First-principles data

With DFT-r2SCAN, we obtain for LaMn4Al8 in I4/mmm an incompressibility of 88 GPa.
With DFT-r2SCAN, we obtain for the BH4Li(100) surface in P4_2/m, no. 84 an IP of 7.6 eV.
Calculations on TiMn8Ir5 in Cmmm with DFT-r2SCAN yield a ρ of 12.34 g/cm3, an E_compound − E_competing phases of 24 meV per atom, a crystal binding energy relative to isolated atoms of 5.20 eV/atom and an electronic density of states at the Fermi level N(E_F) of 0.39 per eV per atom.
With DFT-r2SCAN, we obtain for LuFe4Si2 in Pnnm a ρ of 7.92 g/cm3, an E_compound − E_competing phases of 12 meV per atom, a crystal binding energy relative to isolated atoms of 5.01 eV/atom and an electronic density of states at the Fermi level N(E_F) of 0.49 per eV per atom.